Calculated properties

DFT (r2SCAN) gives the 12 O atoms (those within 4 Å of the defect) at an O vacancy holding one H (charge +1; as H on metal; the missing O was bonded to 1 Ga and 2 Zn; nearest metals Ga at 1.9 Å, Zn at 2.1 Å, Zn at 2.2 Å, Zn at 3.0 Å and Ga at 3.0 Å) in underdense amorphous InGaZnO4 of density 5.24 g/cm³ (remark: not checked against measurements; a learned potential made the glass; includes a lasting rearrangement of the glass; without the cell's charged background, about 0.2 eV higher per unit of positive charge) an average initial-state O 1s BE shift vs. the same atoms in the defect-free cell of 0.22 eV.
DFT (r2SCAN) predicts that the 23 non-hydroxyl O atoms (those within 4 Å of the defect) at an O vacancy holding two H (charge +2; as one H on metal and a hydroxyl; the missing O was bonded to 3 In and 1 Zn; nearest metals In at 2.0 Å, Zn at 2.1 Å, In at 2.3 Å, In at 2.7 Å and Ga at 3.1 Å) in amorphous multicomponent oxide with In, Ga and Zn cations in a mole ratio of 4:2:3 (remark: not checked against measurements; a learned potential made the glass; without the cell's charged background, about 0.2 eV higher per unit of positive charge) has an average initial-state O 1s BE shift vs. the same atoms in the defect-free cell of 0.22 eV.